Simulation summary

Formula & System & Functional & Participation of the named motion in the band [%] \\
\hline
SiO2(101) (α-cristobalite, 4.9 single silanols/nm²) & band of the rock of CH3 bonded to Si (mixed with the antisymmetric Si-C stretch of CH3 bonded to Si; the 2nd highest in wavenumber of 3 such; 2 modes per cell) at the reacting site before the step O-SiMe3* + SiH2Cl2 → O-SiH2Cl* + SiMe3Cl (earlier: SiMe3(NMe2) binds at O-H and loses NMe2 as HNMe2), in-plane cell area of 1.6 nm² & r²SCAN+rVV10 & 58 \\